Calculated properties

Formula & Case & Functional & Remark & Energy of the segregated solute minus that of the solute on a substitutional site in bulk CoSi [eV] \\
\hline
P substituting for Si at the coincidence interface of B20 CoSi(001) with O-terminated α-quartz SiO2(0001) & substituting on the most open Si site, one solute atom per 1.54 nm², matched at 8:7 surface cells, rotated by 0°, SiO2 strained by 2.9% and 1.8% & DFT (r2SCAN) & not checked against measurements; an idealized interface, with no sites tried inside the SiO2; the partner has distorted; r2SCAN probably overstates its magnetism; the host has moments that may be an artifact; the interface was relaxed in a higher electronic state & -0.42 \\